DFT results

## Ir thermal ALD on Ir(111) with Ir(CH₂CHCH₂)₃ as the precursor and (CH₃)₂NNH₂ as the co-reactant, doses: 10 Pa for 2 s then 100 Pa for 10 s, with 5 s purges
a mean-field microkinetic model on optB88-vdW//rev-vdW-DF2 (worse than guessing on published processes) results
remark: this model missed its lab check; the precursor already loosens a ligand as it lands; the model has no sink for the precursor's carbon, so any that stays limits growth; self-limited growth, with solid C favoured
net Ir growth per cycle (300 °C): 1.1 atoms/nm²